Mg3HgS3Se in Amm2, #38 | v2-sregTM | electron effective mass: 0.20 m_e
MgCN2 (magnesium carbodiimide) in R-3m, #166 | GGA-PBEsol | electron effective mass: 0.95 m_e
C15H7Cl2N4O2 in P21/c, #14 | r2SCAN+D4 (remark: doubtful: the cell isn't fully relaxed) | electron effective mass: 1.08 m_e
ZnNbVO6 in Cm, #8, -1% uniaxial strain along [100] | GGA-PBEsol (remark: doubtful) | electron effective mass: 2.36 m_e
Cd3Zn2STe4 in Cm, #8, at 2 GPa | DFT-LDA | electron effective mass: 0.07 m_e
C18H12IN3O3 in P-1, #2 | vdW-DF2 (remark: doubtful) | electron effective mass: 8.71 m_e
C18H12Cl4 in P-1, #2 | TM | electron effective mass: 0.60 m_e
2H beta-CuCNS, -2.4% uniaxial strain along [1-100] | GLLB-SC (remark: doubtful) | electron effective mass: 0.84 m_e
GaS (gallium monosulfide) in R-3m, #166, at 2 GPa | r2SCAN+D3(BJ) | electron effective mass: 0.47 m_e
HgMg7S6Se2 in P3m1, #156 | HSE | electron effective mass: 0.31 m_e
NbOBrI2 in C2/m, #12, +1% biaxial strain in the (010) plane, other dimensions held | r2SCAN+D3(BJ) | electron effective mass: 2.13 m_e
Pb2Mg2SSe3 in P4mm, at 3 GPa | GGA-PBEsol | electron effective mass: 0.23 m_e
Y2TaNbO8 in P2 | r²SCAN (remark: doubtful) | electron effective mass: 3.80 m_e
Ba3CaO4 in Cmmm, #65 | TPSS | electron effective mass: 0.52 m_e
Cd5HgS3Te3 in Cm, #8 | GGA-PBEsol (remark: doubtful: the gap is so narrow that the bands may be inverted) | electron effective mass: 0.05 m_e
C2H3N (methyl cyanide) in P21/c, #14, at 6 GPa | HSE06+D3(BJ) | electron effective mass: 1.27 m_e
C18H14O2S2 in P-1, #2, at 4 GPa | optB88-vdW (remark: doubtful) | electron effective mass: 0.82 m_e
ScS2 in P21/c, on the lattice of YS2 | GGA-PBEsol | electron effective mass: 1.22 m_e
BiS2 (bismuth disulfide) in C2/m, #12 | r2SCAN+D3(BJ) | electron effective mass: 0.25 m_e
SrMnSeO6 in P312 | GGA-PBEsol | electron effective mass: 0.79 m_e
Rb2SrSn2S4 in C2/m, #12, +1% biaxial strain in the (001) plane | GGA-PBEsol | electron effective mass: 0.40 m_e
SnSi5N8 in Pm, #6, +4.5% shear strain between [010] and [001] | r²SCAN | electron effective mass: 0.52 m_e
C4H12Br4FeN in F-43m, #216 | rVV10 (remark: doubtful) | electron effective mass: 8.36 m_e
SrGeH6 in Fm-3m | PBEsol+D3(BJ)-ATM | electron effective mass: 0.36 m_e
C3H12TlN in R3m, #160, at 3 GPa | DFT-LDA (remark: doubtful) | electron effective mass: 2.59 m_e
C7H5Br2NO2 in P-1, -2% uniaxial strain along [001] | r2SCAN+rVV10 (remark: doubtful) | electron effective mass: 5.39 m_e
SrSbVO5 in P-1, #2, -1% biaxial strain in the (100) plane | GGA-PBEsol (remark: doubtful) | electron effective mass: 2.35 m_e
SiO2 in P21, +4.5% shear strain between [100] and [010] | MS0 | electron effective mass: 0.56 m_e [expt.: SiO2 (amorphous): electron mass 0.5 m_e (film, tunnelling effective mass, thermally grown thin oxide, Fowler-Nordheim tunnelling)]
Mg2HfZrN4 in P2/m, #10 | GGA-PBEsol (remark: doubtful) | electron effective mass: 0.33 m_e
SNF3 in Pnma, #62 | vdW-DF-cx | electron effective mass: 1.39 m_e
COSe in R3m, +1.5% biaxial strain in the (10-10) plane | rVV10 (remark: doubtful) | electron effective mass: 1.30 m_e
ZnInPTe in R3m, #160 | HSE | electron effective mass: 0.10 m_e